Calculated properties

G0W0@ωB97X-D3(BJ)//ωB97X-D3(BJ) run on gaseous SiHCl2, name: dichlorosilyl radical (remark: not checked against measurements) finished: binding energy of occupied level 7, counted from the highest, with levels of like energy grouped = 14.5 eV, binding energy of occupied level 8, counted from the highest, with levels of like energy grouped = 14.6 eV, binding energy of occupied level 9, counted from the highest, with levels of like energy grouped = 17.6 eV, binding energy of occupied level 10, counted from the highest, with levels of like energy grouped = 18.1 eV, binding energy of occupied level 11, counted from the highest, with levels of like energy grouped = 25.5 eV, binding energy of occupied level 12, counted from the highest, with levels of like energy grouped = 26.2 eV